DFT-PBEsol predicts that Ga$_{2}$AlP$_{2}$As(11$\bar{2}$0) (space group P3m1, trigonal) (5.9 Å thin film) has a conduction band minimum below the vacuum level of 5.09 eV.